Simulation summary

We ran PBE0-D3(BJ)/SMD//B3LYP-D4 on hydrolysis of Si(OH)2F–OSiH3 (a cluster mimicking SiO2) at the Si–O bond promoted by H2SO4(aq) (3 more waters included explicitly, 1 mol dm⁻³ etchant with its components already associated, proceeds associatively) (remark: this method missed its lab check) and found that its ΔG‡ at 25 °C (maximum rise in G from the reactants or any prior minimum) is 66.5 kJ/mol and its log10 of the per-bond transition state theory rate in s⁻¹ at 25 °C with 1 M preformed etchant complex is 1.1.
We ran r2SCAN-D4/SMD//B3LYP-D4 on the solution-phase oxidation by ClO⁻ of the Ge–Si linkage in GeH2(SiH3)–SiH3 (a cluster mimicking SiGe, with water as solvent) (3 extra explicit H2O, [etchant] = 1 M, multistep oxidation, not the lowest path found) (remark: this method missed its lab check; ωB97M-V's barriers for Ge and SiGe are far above those from measured etch rates) and found that its ΔG‡ at 25 °C (maximum rise in G from the reactants or any prior minimum) is 41.8 kJ/mol.